## gaseous FeF(CO)3, name: tricarbonylfluoroiron
ωB97M-V//ωB97X-D3(BJ) results
remark: a ground state's spin is unsure
spin multiplicity of the lowest electronic state: 4

## SiH2Cl2 adsorbed on amorphous InGaZnO4 with 6.9 OH per nm², coverage 0.86 per nm², intact
r2SCAN+rVV10 results
remark: one small patch, and a learned potential made the glass; the surface is metastable, as it has a lower form; at best metastable, as a reacted form is lower in r2SCAN+rVV10
total Bader charge summed over the adsorbate atoms, net of nuclear charge: 0.03 e
shift in the local vacuum level above the surface upon adsorption: 0.33 eV

## hydroxylated α-cristobalite SiO2(101) (single silanols, 4.9 OH/nm²), band of the antisymmetric deformation of CH3 bonded to C (4 modes per cell) at the reacting site after the step O-H* + Hf(MeCp)2Me(OMe) → O-Hf(MeCp)2(OMe)* + CH4, 1.6 nm² cell
r2SCAN+rVV10 results
remark: the product may have lower forms
contrib. of named motion to band: 63 %

## the gas-phase dissociative ionization e⁻ + ZnH(SH) → Zn(SH) + H⁺ + 2 e⁻
ωB97M-V//ωB97X-D3(BJ) results
remark: not checked against measurements
0 K thermochemical threshold energy: 16.82 eV

## β-gallium oxide in C2/m, V_Ga–H_i complex, charge -2, at a 4-fold site of Ga, 4-fold site of Ga and a 4-fold site of Ga, C1 symmetry, local vibrational mode: the highest of 2, mainly a stretch of O-H
r2SCAN results
mode kinetic energy fraction on the defect H: 0.94
fractional contribution to the kinetic energy of the mode from one oxygen atom located 0.97 Å from the defect hydrogen: 0.06

## a shorted capacitor of polar (Pca21) Hf0.5Zr0.5O2 (001) between CoSi2(110) electrodes, 8 cation planes thick, ordered alloy, fluorite-type CoSi2 strained to fit the film, abrupt single-domain model, polarization counted from cubic fluorite
RPBE on r2SCAN+rVV10 geometries results
remark: the same calculation in HSE06 missed its lab check
electron Schottky barrier height with polarization pointing away from the interface: 1.46 eV
electron Schottky barrier height with polarization pointing toward the interface: 1.57 eV
p-type Schottky barrier with polarisation pointing away from the interface: 2.73 eV
hole Schottky barrier height with polarization pointing toward the interface: 2.63 eV

## gas-phase dissociative electron attachment e⁻ + Zn(OiPr) → Zn + OiPr⁻
CCSD(T)//ωB97X-D3(BJ) results
remark: not checked against measurements
0 K thermochemical threshold energy: -0.39 eV

## C on S's site beside C on S's site in the same plane in free-standing monolayer 2H-MoS2
HSE06 results
most stable charge state for E_F at midgap: 0.00 e
most positive stable charge state: 0.00 e
lower end of the range of stable charges: -1 e